Within r2SCAN, interstitial F at the Σ5 (310)[001] symmetric tilt grain boundary in θ-CuAl2 (1.1 solute atoms per nm²) (remark: not checked against measurements; may include another fault beside the boundary) is found to have a segregation energy relative to the equivalent site in bulk CuAl2 (negative if bound), most stable site of -0.11 eV.